First-principles data

surface-bound SiHCl3 on silicon-terminated NiSi2(111) by detailed balance with unit sticking on optB88-vdW//rev-vdW-DF2 (remark: the same calculation in rev-vdW-DF2 missed its lab check on binding energies) => log10 of the desorption rate constant in s⁻¹ (200 °C) 11.2, log10 of the desorption rate constant in s⁻¹ (300 °C) 11.9, log10 of the desorption rate constant in s⁻¹ (400 °C) 12.4
the aqueous cleavage of the Si-H bond of Si(GeH3)(OH)2-H (a cluster model of SiGe) by OH⁻, 3 further explicit waters, etchant at 1 mol/L, associative path by ωB97M-V/C-PCM//B3LYP-D4 (remark: this method missed its lab check) => Gibbs energy barrier at 25 °C (largest rise from the reactants or any minimum reached first) 42.0 kJ/mol, log10 of the Eyring rate per bond in s⁻¹ (25 °C, 1 mol/L of etchant) 5.4
gas-phase ligand exchange SiH2Cl2 + Al(N(CH3)2)3 → SiH2ClN(CH3)2 + Al(N(CH3)2)2Cl by ωB97X-D3(BJ) => reaction entropy at 298 K and 1 bar 21.4 J/(mol K), zero-point contribution to the reaction enthalpy 2.5 kJ/mol
the gas-phase dissociation SiFI2 → SiI2 + F by B2GP-PLYP-D3(BJ)//ωB97X-D3(BJ) (remark: not checked against measurements) => bond dissociation energy at 0 K 4.70 eV
wurtzite GaN in P63mc, Ga on N's site, in its lowest form at each charge by DD-r2SCAN (remark: not checked against measurements) => relaxation volume (charge 0) 18.1 Å³, slope of the formation energy with tensile biaxial strain in the (001) plane (charge 0) -251 meV/%, slope of the formation energy with tensile strain under uniaxial stress along [100] (charge 0) -84 meV/%
zinc-blende GaAs, lithium in an interstitial position, defect charge of +1 by DFT-HSE06 => distance from Li to As (the 4 nearest As) 2.50 Å, stretching force constant between Li and As (the 4 nearest As) 2.1 eV/Å², distance from Li to Ga (the 6 nearest Ga) 2.88 Å, stretching force constant between Li and Ga (the 6 nearest Ga) 0.9 eV/Å²
a-InGaZnO4 (cooling rate 270 K/ps), In atom (neighbours O at 1.98, 2.06, 2.10 and 2.12 Å; nearest metal Ga at 2.95 Å; 2.35 Å from the defect) at an O vacancy (charge +2; the missing O was bonded to 1 In, 1 Ga and 1 Zn; nearest metals Zn at 2.0 Å, In at 2.3 Å, Ga at 2.5 Å, Zn at 3.1 Å and In at 3.3 Å) by DFT-r2SCAN (remark: not checked against measurements; a learned potential made the glass; without the cell's charged background, about 0.2 eV higher per unit of positive charge; with the core hole its sign may differ) => initial-state In 1s binding-energy shift (relative to its element's mean in the defect-free film) 0.77 eV, initial-state In 1s binding-energy shift (relative to the same atom without the defect) 0.83 eV
amorphous Ga-Zn-O with Ga:Zn = 2:1, Ga atom (neighbours O at 1.87, 1.91, 1.95 and 2.01 Å; nearest metal Ga at 2.81 Å; 1.75 Å from the defect) with the most spin in its sphere at an O vacancy (charge +1; the missing O was bonded to 3 Ga; nearest metals Ga at 1.8 Å, Ga at 1.9 Å, Ga at 2.7 Å, Ga at 3.4 Å and Zn at 3.4 Å) by DFT-r2SCAN (remark: a learned potential made the glass; this form is never the stable one in HSE06) => net s spin on the atom (in its PAW sphere) 0.070 electrons, net p spin on the atom (in its PAW sphere) 0.062 electrons, net d spin on the atom (in its PAW sphere) 0.009 electrons
zinc-blende BN, fluorine in an interstitial position, BTE-RTA, T = 300 K, q = +1, n_def = 1e20 cm⁻³, carrier-phonon scattering not included by PBEsol (partly with r2SCAN force constants) + T-matrix and Boltzmann transport (remark: the same calculation in r2SCAN missed its lab check on dopants that give free carriers; the defect's scattering is probably a little low; from a small supercell, whose images affect the defect strongly) => phonon frequency (below which 50% of the heat is carried) 8.1 THz, phonon mean free path (below which 50% of the heat is carried) 290 nm
hydroxylated m-ZrO2(-111) with 4.5 bridging OH groups per nm², reaction O-H* + GaMe3 → O-GaMe2* + CH4 (first ligand exchange), 1.33 nm² supercell by r2SCAN+rVV10 => length of the new Ga-O bond in the product 1.95 Å
gas-phase reaction ZnMe(NCO) → ZnMe + NCO by PBE0-D3(BJ) (remark: not checked against measurements) => bond dissociation enthalpy at 298 K 438.0 kJ/mol, reaction entropy at 298 K and 1 bar 146 J/(mol K)
amorphous In-Zn-O with In:Zn = 1:5, Zn atom (bonded to 5 O; 3.53 Å from the defect) at interstitial H (charge -1; as a hydroxyl; nearest metals In at 2.3 Å, Zn at 2.4 Å, Zn at 2.5 Å, Zn at 2.5 Å and Zn at 2.6 Å) by DFT-r2SCAN (remark: not checked against measurements; a learned potential made the glass; metals trap two of the electrons, and in HSE06 such forms are almost never as stable as charge +1; without the cell's charged background, about 0.2 eV higher per unit of positive charge; with the core hole its sign may differ) => initial-state Zn 1s binding-energy shift (relative to its element's mean in the defect-free film) 0.15 eV, initial-state Zn 1s binding-energy shift (relative to the same atom without the defect) -0.01 eV